When cyclo[CH2CH2CH2CH2CHCH]* → cyclo[CH2CH2CH2CHCHCH]* + H* on Ru(10-11) is calculated with rev-vdW-DF2 (remark: this method missed its lab check), the activation energy (Ea) relative to the adsorbed reactant state is 0.17 eV and the transition-state level on the energy profile, with the gas-phase reactant as zero is -1.54 eV.